Calculated properties

## amorphous indium-zinc oxide (1:3 In:Zn), O atom (bonded to 1 In and 3 Zn; 2.63 Å from the defect) at two interstitial H from a split H2 (charge 0; as one H on metal and a hydroxyl; the metals nearest to either H are Zn at 1.6 Å, Zn at 2.3 Å, Zn at 2.4 Å, Zn at 2.4 Å and Zn at 2.6 Å)
LAK on r2SCAN geometries results
remark: such values missed their lab check; a learned potential made the glass; the sign means little, as η is near 1
¹⁷O NMR quadrupolar coupling parameter C_Q: 1.78 MHz

## amorphous In-Ga-Zn-O (In:Ga:Zn = 3:2:1), O atom (bonded to 2 In and 1 Ga; to 2 In and 2 Ga without the defect; 3.62 Å from the defect) at interstitial H (charge -1; as a hydroxyl; nearest metals Ga at 2.3 Å, In at 2.3 Å, In at 2.6 Å, In at 2.9 Å and Ga at 2.9 Å)
LAK on r2SCAN geometries results
remark: such values missed their lab check; a learned potential made the glass; it may ionize in a larger cell; metals trap two of the electrons, and in HSE06 such forms are almost never as stable as charge +1
¹⁷O NMR quadrupolar coupling parameter C_Q: 2.49 MHz

## amorphous indium-zinc oxide (1:2 In:Zn), O atom (neighbours Zn at 2.02 Å (which has 4 O), In at 2.12 Å (5 O), Zn at 2.16 Å (5 O), In at 2.19 Å (4 O); 2.85 Å from the defect) at an O vacancy (charge 0; the missing O was bonded to 2 In and 1 Zn; nearest metals Zn at 1.6 Å, In at 1.7 Å, In at 1.8 Å, In at 3.3 Å and Zn at 3.6 Å)
LAK on r2SCAN geometries results
remark: such values missed their lab check; a learned potential made the glass
¹⁷O NMR quadrupolar coupling parameter C_Q: 2.97 MHz
EFG tensor asymmetry: 0.15

## amorphous In-Zn oxide (In:Zn = 2:1), O atom (bonded to 4 In at 2.16 to 2.39 Å), defect-free, quenched sample 5
r2SCAN with semicore states results
remark: such values missed their lab check; a learned potential made the glass
¹⁷O NMR quadrupolar coupling parameter C_Q: 4.26 MHz